First-principles data

Task: estimate the PBEsol result for WTiO4 (Imm2) (+2.4% biaxial strain in the (001) plane).
Answer: electronic DOS in a window of about ±0.2 eV centered on the Fermi energy 0.294 states/eV per atom, E_strained − E_unstrained 11.53 meV/atom and ⟨σ_∥⟩ (tension positive) 4.697 GPa

Task: estimate the PBE result for monoclinic CrFeSi2 (P21, no. 4) (-1.5% uniaxial strain along [100]).
Answer: electronic DOS in a window of about ±0.2 eV centered on the Fermi energy 0.777 states/eV per atom, near-E_F spin polarization -10.57 % and maximum local spin moment 0.677 μB

Task: estimate the PBEsol result for Mg2SnPCl3 (P4/mmm).
Answer: electronic DOS in a window of about ±0.2 eV centered on the Fermi energy 0.108 states/eV per atom

Q: What does PBEsol give for an ultrathin sheet of PtSTe3Ti?
A: The electronic DOS in a window of about ±0.2 eV centered on the Fermi energy is 0.259 states/eV per atom.

Task: estimate the PBE result for full-Heusler AlRu2Ta (on the lattice of MoRu2Al).
Answer: electronic DOS in a window of about ±0.2 eV centered on the Fermi energy 0.037 states/eV per atom

Q: What does LDA give for hexagonal CuNi (P-6m2, no. 187) (remark: doubtful)?
A: The electronic DOS in a window of about ±0.2 eV centered on the Fermi energy is 0.776 states/eV per atom.

Task: estimate the PBEsol result for orthorhombic O4PbV (Cmmm, no. 65) (on the lattice of VSnO4) (remark: doubtful).
Answer: electronic DOS in a window of about ±0.2 eV centered on the Fermi energy 0.177 states/eV per atom and near-E_F spin polarization 52.01 %

Task: estimate the WC result for Nb2CrN3 (Immm).
Answer: electronic DOS in a window of about ±0.2 eV centered on the Fermi energy 0.542 states/eV per atom, near-E_F spin polarization 40.67 % and maximum local spin moment 2.222 μB

Q: What does PBEsol give for rhombohedral Cr3Si4Ti (R3, no. 146)?
A: The electronic DOS in a window of about ±0.2 eV centered on the Fermi energy is 0.696 states/eV per atom.

Task: estimate the PBEsol result for rutile NbO2 (at 4 GPa).
Answer: electronic DOS in a window of about ±0.2 eV centered on the Fermi energy 0.484 states/eV per atom

Q: What does r2SCAN give for trigonal Al2NiTi (P3m1, no. 156) (remark: doubtful)?
A: The electronic DOS in a window of about ±0.2 eV centered on the Fermi energy is 0.474 states/eV per atom.

Q: What does PBE give for trigonal CdP2Si (P3m1, no. 156)?
A: The electronic DOS in a window of about ±0.2 eV centered on the Fermi energy is 0.332 states/eV per atom and the mean Fermi velocity ⟨v_F⟩ is 3.834 10⁵ m/s.

Task: estimate the PBE result for fluorite-type NiSi2 (+3% biaxial strain in the (001) plane, other dimensions held).
Answer: electronic DOS in a window of about ±0.2 eV centered on the Fermi energy 0.321 states/eV per atom, mean Fermi velocity ⟨v_F⟩ 7.029 10⁵ m/s, E_strained − E_unstrained 20.91 meV/atom and ⟨σ_∥⟩ (tension positive) 7.689 GPa

Q: What does r2SCAN give for Li2InPb (Fm-3m)?
A: The electronic DOS in a window of about ±0.2 eV centered on the Fermi energy is 0.295 states/eV per atom.

Task: estimate the PBEsol result for orthorhombic Si4Ti3W (Pmm2, no. 25) (-1.5% uniaxial strain along [001], other dimensions held) (remark: doubtful: the average over energy may be far from the value at the Fermi level itself, and can even change the other way).
Answer: electronic DOS in a window of about ±0.2 eV centered on the Fermi energy 0.474 states/eV per atom

Task: estimate the PBE result for trigonal Co5Ni2Pt3 (P3m1, no. 156).
Answer: electronic DOS in a window of about ±0.2 eV centered on the Fermi energy 0.906 states/eV per atom, near-E_F spin polarization -53.69 % and maximum local spin moment 1.875 μB